Calculated properties

DD-r²SCAN predicts that a C atom occupying a Si lattice site neighboring the H interstitial in β-silicon nitride (overall spin moment 0 μB when the defect charge is -1, 1 μB when it is -2) (remark: it has rearranged away from the named sites; one charge is never the lowest (negative U); one vibration describes it poorly; such values missed their lab check) has a Huang-Rhys parameter for charge state -1, from the relaxed geometry of charge state -2 of 22, an effective vibrational energy ħΩ of the charge -1 state along the -1/-2 configuration coordinate of 90 meV, an effective vibrational energy ħΩ of the charge -2 state along the -1/-2 configuration coordinate of 48 meV and an emission linewidth at 0 K for hole capture by the -2 charge state of 0.53 eV. r²SCAN + one-dimensional multiphonon theory with HSE06 coupling gives a Ba atom occupying a Hf lattice site in monoclinic hafnia [P21/c] (overall spin moment 1 μB when the defect charge is +1, 0 μB when it is 0) (remark: the host also self-traps holes; from an extrapolated curve; near or past the s-wave limit, so it only shows fast capture; such values missed their lab check badly, and real capture can be far faster) a hole trapping cross-section at 300 K, direct multiphonon mechanism, trap charge 0 before capture of 5.8e-16 cm². r2SCAN gives Cl on O's site in cubic Y2O3 [Ia-3] (charge +1) (remark: such values missed their lab check, which had only other elements) an Y 3d initial-state CLS (binding-energy scale, perfect-crystal reference) of one atom at a distance of 2.5 Å from the defect centre of 0.25 eV, an initial-state contribution to the Y 3d XPS binding-energy shift from the pristine crystal, averaged over 2 atoms 2.6 Å from the defect centre of 0.45 eV and an Y 3d initial-state CLS (binding-energy scale, perfect-crystal reference) of one atom at a distance of 2.8 Å from the defect centre of 0.59 eV. CCSD(T) with measured sublimation enthalpies predicts that IrF6(g) + 3 HCOOH(g) → Ir(s) + 3 CO2(g) + 6 HF(g) has a ΔH(298 K) of reaction of -8.30 eV. HSE06 ΔSCF on r²SCAN+rVV10 geometries predicts that a C atom (in C6H17HfN2Se; bonded to 3 H and C; one of 2 alike) of the adsorbed product of the step O-Hf(NEtMe)3* + H2Se → O-Hf(NEtMe)2(SeH)* + HNEtMe (earlier: Hf(NEtMe)4 binds at O-H and loses NEtMe as HNEtMe) on (101)-oriented α-cristobalite SiO2 with a single-silanol surface concentration of 4.9 × 10¹⁴ cm⁻² (adsorbed at an areal density of 0.61/nm²) (remark: not checked against measurements; the product may have lower forms) has a ΔBE(C 1s) vs. C bonded to 3 H and 1 C in Hf(NEtMe)4(g) of -0.43 eV. optB88-vdW//rev-vdW-DF2 gives Rh(CH2CHCH2)3 adsorbed on Rh(111) precovered with 5.1 H per nm² (1.57 nm² cell) (remark: the same calculation in rev-vdW-DF2 missed its lab check on clean surfaces) a surface binding energy of the adsorbate, E_b (negative if bound) of -1.33 eV. DD-RSH-CAM gives Sb on W's site in 2H-WS2 [P63/mmc] a minimum Sb–S interatomic distance in charge state -1 of 2.48 Å and a distance of the Sb atom from the lattice site, charge -1 of 0.11 Å. B2GP-PLYP-D3(BJ)//ωB97X-D3(BJ) gives the SiBr3 + Br⁺ + 2e⁻ channel in the electron ionization of gas-phase SiBr4 (remark: not checked against measurements) a thermochemical reaction threshold ΔE(0 K) of 15.38 eV. r²SCAN+rVV10 gives wurtzite-type Al0.75Sc0.25N with yttrium substituted on 16.7% of the cation sites ((0001) layer biaxially strained by +1%, one quasi-random Al28Sc12Y8N48 structure, one polar domain) (remark: not checked against measurements) a piezoelectric constant e33 of 2.80 C m⁻², a piezoelectric constant e31 of -0.74 C m⁻², a piezoelectric constant e15 of -0.24 C m⁻² and a substrate-clamped piezoelectric coefficient (e31,f) of -2.70 C m⁻². PBE0-D3(BJ) predicts that gaseous [Ca(acac)2]2 (acac: acetylacetonato) has a permanent electric dipole moment of 3.06 D, an ε_HOMO of -6.25 eV, a calculated HOMO-LUMO separation of 5.13 eV, an E_ZPE of 1182.7 kJ/mol, a standard molar entropy at 298 K of 952 J/(mol K) and a harmonic wavenumber of the strongest infrared band of 1582 cm-1. LAK on r²SCAN geometries gives a Ga atom (bonded to 4 O; 2.69 Å from the defect) at interstitial H (charge +1; as a hydroxyl; nearest metals Zn at 2.3 Å, Zn at 2.4 Å, Zn at 2.5 Å, In at 2.5 Å and In at 2.7 Å) in InGaZnO4 with an amorphous structure (remark: such values missed their lab check; a learned potential made the glass) a NQCC C_Q for Ga-71 of 16.6 MHz. r²SCAN with semicore states predicts that an O atom (bonded to 3 In and 1 Ga at 1.88 to 2.38 Å) in a-In–Ga–Zn–O with cation ratio In:Ga:Zn = 3:1:1 (non-defective cell, melt-quench realization 1) (remark: such values missed their lab check; a learned potential made the glass) has an oxygen-17 quadrupolar coupling C_Q of -2.19 MHz. r²SCAN + a wind-force scattering model gives the jump of one solute Cu atom into a neighboring Ta vacancy in Ta [Im-3m] (2.86 Å jump with fractional vector 0.5, 0.5, 0.5) (remark: this method missed its lab check; its sign is often wrong in transition metals) an electromigration wind-force coefficient K, Z*_wind × ρ, with j parallel to the jump vector (negative = force in the direction of electron flow) of 57 μΩ-cm. r²SCAN with HSE06 band edges + a polaron self-interaction correction gives a C atom occupying a Zr lattice site in ordered Hf0.5Zr0.5O2 [Cmmm] (dopant-favourable growth limit, (Δμ_C, Δμ_Zr) = (-1.89, -9.04) eV with respect to the elements) (remark: the host itself is unstable; the chemical potentials are unsure; not checked against measurements) a formation energy E_f of the defect with charge +1 for a Fermi level at the top of the valence band of 1.60 eV. PBE0-D3(BJ)//ωB97X-D3(BJ) gives dissociative electron attachment to gas-phase HCOOH forming OH⁻ and HCO (parent molecule: formic acid) (remark: not checked against measurements) a thermochemical reaction threshold ΔE(0 K) of 3.05 eV. a collision-limit estimate on r²SCAN-D4//PBE0-D3(BJ) gives the gas-phase reaction Y(nacnac)3 → Y(nacnac)2 + nacnac (nacnac: N,N'-dimethyl-2,4-pentanediiminato) (remark: not checked against measurements; the functionals disagree widely) an upper-bound log10 k(p→∞) at 200 °C, with k in s⁻¹ of -24.0, an upper-bound log10 k(p→∞) at 300 °C, with k in s⁻¹ of -16.0 and an upper-bound log10 k(p→∞) at 400 °C, with k in s⁻¹ of -10.4.